crystal; space group; case; method; calculated E_gap [eV]
Ge6SSe3Te2; C2/m; 1.5 GPa; LDA; 0.0
SnBi4Te7; P-3m1; +3.6% equibiaxial strain in (0001); rev-vdW-DF2; 0.1
HfTi3Si2Ge2; Pm; -2% strain applied along the [100] axis; r2SCAN; 0.0
Pb3GeSSe2Te; -; nanosheet; PBEsol; 1.1